Task: estimate the HSEsol result for a neutral Se-on-S antisite (site 2 of 2) in W2SSe3 in P3m1 (48-atom cell).
Answer: calculated maximum gap around the Fermi energy 1.162 eV and calculated energy separation between the highest filled and lowest empty states 1.162 eV

Task: estimate the HISS result for a neutral F vacancy (site 8 of 10) in CrZnSF5 in P1 (32-atom cell) (remark: doubtful: a label or description may not fit the structure that was computed).
Answer: calculated maximum gap around the Fermi energy 2.478 eV and calculated energy separation between the highest filled and lowest empty states 2.478 eV

Q: What does OFR2 give for HfSnSi₂O₈ in Cmmm?
A: The calculated maximum gap around the Fermi energy is 2.921 eV and the calculated energy separation between the highest filled and lowest empty states is 2.921 eV.

Q: What does HISS give for a freestanding sheet of Li₂PdI₆?
A: The calculated maximum gap around the Fermi energy is 1.659 eV and the calculated energy separation between the highest filled and lowest empty states is 1.659 eV.